Computed values

crystal & space group & case & method & remark & result \\
\hline
HfTi2NbN4 & C2/m & - & LDA & - & density of states within about 0.4 eV of the Fermi level 0.392 states/eV per atom \\
BiYNa & I4/mmm & substitutional magnesium impurity at the bismuth site, Mg doping level: 10% & GGA-PBE & - & density of states within about 0.4 eV of the Fermi level 0.566 states/eV per atom \\
LiMnAs & P4/nmm & - & GGA-PBEsol & not the ground state & lattice constant a 3.825 Å; lattice constant c 6.136 Å \\
GeSi$_4$C & P3m1 & (11$\bar{2}$0) surface, thickness t = 7.2 Å & GGA-PBEsol & - & surface energy 0.9 J/m² \\
SnNb$_3$Se$_2$S$_6$ & - & 2D sheet & GGA-PBEsol & doubtful: the cell and its end members may not have kept one structure & energy of mixing from Nb3SnS8 and Nb3SnSe8 as such sheets -4.619 meV/atom \\
WSTe & P6$_3$mc & 2D sheet, layer count 2 & vdW-DF-cx & doubtful & electron affinity 3.2 eV \\
IrPtSi2 & Pmn21 & (100) surface, 3.5 Å film & GGA-PBEsol & - & mean distance to the nearest neighbour 2.365 Å; distance between the film's outermost nuclei 2.444 Å; shortest distance between two atoms 2.365 Å \\
VTiO$_4$ & P1 & neutral vanadium vacancy, supercell size: 36 atoms & r²SCAN & - & net spin moment of the cell 1 μB; largest spin moment on one atom 0.379 μB \\
SiSn & P6$_3$/mmc & (0001) surface, slab thickness 20.7 Å, H-passivated & HSE06@PBE & - & computed smallest direct gap 0.947 eV \\
In$_2$PSb & R3m & substitutional silicon impurity at the indium site (next to 3 P and 1 Sb), substituted fraction x = 1/14 & GGA-PBE & - & substitution energy 1.3 eV \\
Cd3STe2 & I-4m2 & (100) surface, 9.1 Å film & PET-MAD-S 1.6 (machine-learned potential) & - & surface energy 0.3 J/m² \\
CuAgBr$_2$ & R3m & - & PET-MAD-S 1.6 (machine-learned potential) & - & lowest optical phonon at the zone centre (negative if imaginary) 21.51 cm⁻¹ \\
SnSi$_5$C$_6$ & P3m1 & substitutional nitrogen impurity at the carbon site (site 2 of 6), substituted fraction x = 1/24 & r²SCAN & - & substitution energy 0.1 eV \\
TiH & Fm$\bar{3}$m & substitutional iron impurity at the titanium site, substituted fraction x = 1/16 & r²SCAN & - & density of states within about 0.4 eV of the Fermi level 0.694 states/eV per atom; spin polarisation near the Fermi level -1.65 %; net spin moment of the cell 1.472 μB; largest spin moment on one atom 2.631 μB \\
GaAl$_2$As$_3$ & Cc & - & GGA-PBEsol & - & mean distance from Al to its 4 nearest neighbours 2.459 Å \\
NbTaAsP & Imm2 & (010) surface, thickness t = 6.9 Å & optB88-vdW & - & work function 5.0 eV \\
Sn$_3$HfS$_4$Se$_4$ & Pm & 2D sheet, 1-layer-thick film & HSE06@PBE & - & computed band gap 1.0 eV \\
YCl3 & C2/m & - & r²SCAN+D3(BJ) & - & hole mass (harmonic mean over directions) 1.489 m_e \\
AlInTi$_4$C$_2$ & P$\bar{6}$m2 & neutral aluminum-on-titanium antisite (site 1 of 2), supercell size: 32 atoms & GGA-PBE & - & mean outward shift of the defect site's first shell of neighbours 0.025 Å; largest shift of a host atom 0.026 Å \\
MoW$_3$S$_8$ & Imm2 & neutral tungsten vacancy (site 1 of 2), 24-atom supercell, referenced to the pure elements & r²SCAN+rVV10 & doubtful: it includes the strain energy of another functional's geometry & defect formation energy 6.2 eV \\
In2GaP3 & Imm2 & (010) surface, 6.1 Å film & rSCAN & - & electron affinity 4.4 eV \\
Ta$_2$ZrC$_3$ & P2/m & neutral tantalum vacancy (site 3 of 3), 24-atom supercell, referenced to the pure elements & r²SCAN & - & defect formation energy 5.7 eV \\
GeSi$_7$ & R3m & substitutional gallium impurity at the silicon site (site 6 of 7), substituted fraction x = 1/28 & GGA-PBE & - & substitution energy 0.6 eV \\
SnPtS2Se2 & C2/m & - & GGA-PBE & doubtful: the gap is so narrow that the bands may be inverted & mean electron mass 0.44 electron masses \\
Ba2Pd4BiAs3 & I4mm & Cu substituting for Pd, 25% Cu & TPSS & - & density of states within about 0.4 eV of the Fermi level 0.353 states/eV per atom \\
tetragonal KLaMoO₄ & P4/nmm, tetragonal & Mo-site In (InMo), 1 in 4 & GGA-PBEsol & - & density of states within about 0.4 eV of the Fermi level 0.303 states/eV per atom; spin polarisation near the Fermi level 49.56 %; net spin moment of the cell 3.719 μB; largest spin moment on one atom 0.501 μB \\
PbSnS2 & R-3m & neutral Sn-on-Pb antisite, 28-atom cell & HSE06@PBE & - & computed gap between filled and empty levels 0.141 eV \\
delafossite AgRhO2 & R-3m & Mn substituting for Ag, 14.3% Mn & GGA-PBE & - & lattice constant a 3.108 Å; lattice constant c 18.70 Å; mean distance from the doped site to its 2 nearest neighbours 1.943 Å; change in volume per atom -0.650 % \\
WMoO6 & P4mm & Ta substituting for Mo, 1 in 4 & GGA-PBE & - & lattice constant a 5.368 Å; lattice constant c 4.032 Å; mean distance from the doped site to its 5 nearest neighbours 1.942 Å; change in volume per atom 0.539 % \\
Al$_2$Ti & - & slab model of the (010) surface, thickness ≈ 12 Å, Ni substituted for the outermost Al & GGA-PBEsol & - & density of states within about 0.2 eV of the Fermi level 0.774 states/eV per atom \\
GaAlS3 & C2/m & - & PET-OMAD-S (machine-learned potential) & - & volume 19 Å³ per atom \\
CoTe$_2$ & Pnnm & neutral carbon at an interstitial site, supercell size: 24 atoms & GGA-PBE & - & density of states within about 0.4 eV of the Fermi level 0.686 states/eV per atom \\